bare (0001)-oriented cobalt surface, ordered monolayer of the carboxylic acid C13H23F3O2 (R-COOH → RCOO* + ½ H2, R = 12,12,12-trifluorododecyl) by BEEF-vdW on rev-vdW-DF2 geometries (remark: this kind of calculation missed its lab check) → most favourable monolayer density in terms of energy per molecule (of 3.17, 3.81 and 4.76) 3.81 molecules/nm²
bimolecular gas-phase exchange SiH3N(CH3)2 + SiF4 → SiH2FN(CH3)2 + SiHF3 by transition-state theory with Eckart tunneling on ωB97M-V//ωB97X-D3(BJ) (remark: not checked against measurements) → log10 of the fraction of collisions leading to reaction at 100 °C (high-pressure limit) -23.4, log10 of the fraction of collisions leading to reaction at 200 °C (high-pressure limit) -19.6, log10 of the fraction of collisions leading to reaction at 300 °C (high-pressure limit) -17.1, log10 of the fraction of collisions leading to reaction at 400 °C (high-pressure limit) -15.4
unsupported ultrathin film of rutile-phase TiO2 (P42/mnm) consisting of 6 cation planes parallel to (110), 2×1 cell, bare, doped with 2 Al for Ti and 1 O vacancy per 38 Å² cell, dopants in the second cation layer by r2SCAN+rVV10 (remark: not checked against measurements) → ⟨ECoN⟩ of Al 4.85, average bond length around aluminum 1.845 angstrom, avg. Al partial charge (Bader) 2.50 e, shortest interatomic distance d(Al–Al) 3.15 angstrom, nearest oxygen vacancy–aluminum distance 2.20 angstrom, average bond vector change in regions remote from the dopants 0.02 angstrom
Hf on Si's site near the interface of pseudomorphic Si0.75Ge0.25 on Si(001), 2.0 Å into the Si from interface 1, at a site bonded to 4 Si, Fermi level at the VBM of Si0.75Ge0.25, against hcp Hf and Si by r²SCAN (remark: one site in one model; includes a wider rearrangement of the stack; not checked against measurements) → E^f (q = +2) 3.18 eV
SiH2I2 on the Si-terminated (112) surface of tetragonal MoSi2 bearing 2.4 (CH3)3CN species per nm², 1.65 nm² cell by rev-vdW-DF2 (remark: this method missed its lab check on clean surfaces; the clean surface's cell may differ in width) → coverage-induced change in adsorption energy from the clean surface (positive if weaker) 0.21 eV
a-InZnO (In:Zn = 1:2), Zn atom (bonded to 4 O at 1.92 to 2.10 Å), defect-free, quenched sample 5 by HSE06 on r2SCAN geometries (remark: such values missed their lab check; a learned potential made the glass) → ⁶⁷Zn quadrupolar coupling constant C_Q 15.6 MHz
a-InZnO (In:Zn = 1:3), O atom (bonded to 2 In and 2 Zn; 3.24 Å from the defect) at an O vacancy holding one H (charge -1; as H on metal; the missing O was bonded to 3 In and 1 Zn; nearest metals Zn at 1.8 Å, In at 1.9 Å, Zn at 2.0 Å, In at 2.8 Å and In at 3.7 Å) by r²SCAN (remark: such values missed their lab check; a learned potential made the glass; it may ionize in a larger cell; metals trap two of the electrons, and in HSE06 such forms are almost never as stable as charge +1; includes a lasting rearrangement of the glass) → ¹⁷O QCC (C_Q) 2.05 MHz, quadrupole asymmetry parameter η 0.81
AlN(10-10) (clean surface), surface Al atom (bonded to 3 N, and to Cl of the adsorbate; 0.1 Å below the adsorbate-free surface's top heavy atom) beside intact adsorbed Cl2, coverage 1.08 per nm² by HSE06 ΔSCF on r2SCAN+rVV10 geometries (remark: its lab check passed, but had no case like this; at best metastable, as a reacted form is lower) → ΔBE(Al 2p3/2) vs. the substrate peak 0.89 eV
initially unpassivated palladium (111) surface with oxygen adsorbed to an areal density of 22.9 atoms/nm², 0.79 nm² cell by r2SCAN+rVV10 (remark: a rebuilt layer, which a real surface needn't reach; its electronic state is in doubt; r2SCAN+rVV10's magnetism here may be an artefact) → average Bader charge before modification on lifted surface Pd bonded to 3 added O 0.01 e, mean q_Bader(Pd) after modification, lifted surface Pd bonded to 3 added O atoms 0.73 e, average length of the intact Pd–Pd back bonds before surface modification, for a lifted surface Pd that binds 3 added O 2.754 angstrom, mean Pd–Pd back-bond length after modification (intact bonds, lifted surface Pd bound to 3 added O) 2.934 angstrom
MgZnO2 (Pmc21), C on O's site, an ordered alloy, on the 2a site with 2 Mg + 2 Zn neighbours at a mean 1.98 Å by r²SCAN → distance between C and its nearest neighbor Zn in the 0 charge state 1.95 angstrom, C dopant offset from the lattice site at q = 0 0.19 angstrom
a-InZnO (In:Zn = 2:1), Zn atom (neighbours O at 1.92, 1.95 and 1.97 Å; H at 1.81 Å; nearest metal Zn at 3.06 Å; 1.81 Å from the defect) at interstitial H (charge -1; as H on metal; nearest metals Zn at 1.8 Å, In at 1.9 Å, Zn at 2.3 Å, Zn at 2.9 Å and In at 3.5 Å) by LAK on r2SCAN geometries (remark: such values missed their lab check; a learned potential made the glass; usually not the lowest form at this charge) → ⁶⁷Zn quadrupolar coupling constant C_Q 27.1 MHz, quadrupole asymmetry parameter η 0.60
In2O3 (amorphous), O atom (bonded to 4 In; 2.87 Å from the defect) at interstitial H (charge +1; as a hydroxyl; nearest metals In at 2.5 Å, In at 2.6 Å, In at 2.7 Å, In at 2.8 Å and In at 2.9 Å) by r²SCAN (remark: such values missed their lab check; a learned potential made the glass) → ¹⁷O QCC (C_Q) -2.93 MHz, quadrupole asymmetry parameter η 0.80
hydroxylated h-La2O3(0001) (10.0 OH nm⁻²), band of the antisymmetric La-O stretch of O bonded to three La and Si (mixed with the skeletal bend at Si bonded to three C and O; skeletal bend at La bonded to six O; one mode per cell) at the reacting site after the step O-H* + SiMe3(NMe2) → O-SiMe3* + HNMe2, 1.2 nm² cell by r2SCAN+rVV10 (remark: one of several forms of this termination; the product may have lower forms) → mean length of the bonds involved in the stretch 2.853 angstrom, Cartesian force constant of the bonded pair projected onto the bond axis 0.2 eV/Å²
Sc(C2O4)2(H2O)3⁻ (aq), pentagonal bipyramidal, singlet, ligand bound by 4 carboxyl O; ligand, in any protonation state: oxalate by ωB97M-V/SMD//B3LYP-D4 with no outer waters → intrinsic atomic orbital (IAO) charge of the Sc atom 1.40 e, mean intrinsic atomic orbital charge per oxalate ligand -1.46 e, IAO group charge averaged over the water ligands 0.17 e, highest IAO charge on any H atom 0.440 e
gaseous PFBr2, name: dibromofluorophosphine by binary-encounter-Bethe (BEB) theory on G0W0 levels//ωB97X-D3(BJ) (remark: not checked against measurements) → k_ion (Maxwellian electrons, k_BT = 2 eV) 3.3e-16 m³/s, k_ion (Maxwellian electrons, k_BT = 3 eV) 2.8e-15 m³/s, k_ion (Maxwellian electrons, k_BT = 5 eV) 1.8e-14 m³/s, k_ion (Maxwellian electrons, k_BT = 10 eV) 9.2e-14 m³/s
an O vacancy near the interface of HfSiO4 on Si(001), 7.1 Å into the amorphous HfSiO4 from interface 1, the upper (001) face of Si against HfSiO4, total charge +1, reaction: H in the O vacancy → the vacancy + H on a nearby anion by HSE (remark: one path at one site in one model; the products have a lower arrangement; not checked against measurements) → reverse barrier 0.47 eV, reaction energy, ΔE 2.15 eV
C_Si at the coincidence interface of Pnma NiSi(010) and WC-type TaN(0001) terminated by Ta, one solute atom per 1.42 nm², matched at 5:19 surface cells, rotated by 7.4°, TaN strained by 3.5% and -3% by GGA-PBEsol (remark: not checked against measurements; an idealized interface, with no sites tried inside the TaN; the solute relaxes over 1 Å off that site) → E_seg,min (from a substitutional site in bulk NiSi, negative if bound) -2.27 eV
ordered In0.5Al0.5P (P-4m2), La-for-In substitution by HSE → distance between La and its nearest neighbor P in the 0 charge state 2.77 angstrom, La dopant offset from the lattice site at q = 0 0.06 angstrom
the reaction Ru(tmm)(CO)3* → Ru(CH2C(CH)CH2)(CO)3* + H* on Ru(10-15) precovered with 8.9 O per nm², 1.69 nm² cell, tmm: trimethylenemethane by optB88-vdW//rev-vdW-DF2 (remark: the same calculation in rev-vdW-DF2 missed its lab check on clean surfaces' barriers; the layer rearranges into a higher form than its reference, and a lower one may exist; an adsorbed state may be short-lived; the layer has a lower arrangement that the search missed; the search may have missed a lower arrangement of the layer; the barrier may be too low, as DFT didn't follow the whole path) → E_TS − E_IS, with the adsorbed reactant as initial state 1.38 eV
4H-CSi, Cl-for-C substitution adjacent to a vanadium-for-Si substitution, on the quasi-cubic site of C and the quasi-cubic site of Si, net spin 3 μB at charge +1 and 2 μB at charge 0 by HSE (remark: the spin is unsure; depends on the cell's size; such values missed their lab check) → emission linewidth at 0 K for hole capture by the 0 charge state 0.45 eV
a CuInP2S6-type monolayer of CuInP2Se6, at -2% biaxial strain, relaxed from a polar start, dipole pointing up by HSE06 on r2SCAN+rVV10 geometries (remark: not checked against measurements) → theoretical band gap E_g 2.14 eV
wurtzite ZnO (P63mc), Al on Zn's site next to Sn on Zn's site, charge +1, Cs symmetry by HSE06 at r2SCAN's lattice (remark: the structure may be metastable in r2SCAN) → mean Al–O distance (defect Al to 4 O neighbours) 1.778 angstrom
the reaction O3* → O2* + O* on Ir(111) precovered with 1.2 (EtCp) per nm², 1.61 nm² cell by r2SCAN+rVV10//rev-vdW-DF2 (remark: the same calculation in rev-vdW-DF2 missed its lab check on clean surfaces' barriers; an adsorbed state may be short-lived; it may split as it lands; no saddle, as the path falls straight to the products) → maximum energy along the proposed reaction path, relative to the adsorbed reactant 0.07 eV
reaction Ru(acac)2(CO)2* → Ru(CH3C(O)CC(CH3)O)(acac)(CO)2* + H* on Al-terminated RuAl(100) precovered with 14.9 Al per nm², 1.61 nm² cell, acac: acetylacetonate by harmonic transition-state theory on optB88-vdW//rev-vdW-DF2 (remark: the same calculation in rev-vdW-DF2 missed its lab check on clean surfaces' barriers; the program warned about an electronic state; an adsorbed state may be short-lived; the layer is metastable; may be too fast, as any rise to the separated fragments isn't counted) → log10 of the forward rate constant in s⁻¹ at 200 °C -3.2, log10 of the forward rate constant in s⁻¹ at 300 °C -0.4, log10 of the forward rate constant in s⁻¹ at 400 °C 1.6